[DFT-HSE06] Si on Ga's site with added H near the interface of Al2O3 on cation-terminated In0.5Ga0.5As(001), 3.7 Å into the In0.5Ga0.5As from interface 1, the upper cation-terminated (001) face of In0.5Ga0.5As against Al2O3 (remark: one site in one model; shallow levels aren't counted; the passivant doesn't stay bonded at the defect; includes a wider rearrangement of the stack): equilibrium charge state with EF = E_VBM of In₀.₅Ga₀.₅As = 2 e, q (EF at In₀.₅Ga₀.₅As CBM) = 0.00 e